When Cd1 Cs2 K2 Sb2 (#166) is calculated with r2SCAN+SOC, the valence-band spin splitting is 0.00 meV, the coefficient α of the SOC-induced valence-band spin splitting is 0.00 eV Å, the conduction-band spin splitting is 0.00 meV and the conduction-band spin-splitting coefficient α is 0.00 eV Å.
We ran r2SCAN meta-GGA on O9 W2 Y2 (#14) and found that its conduction-band effective mass is 3.60 mₑ.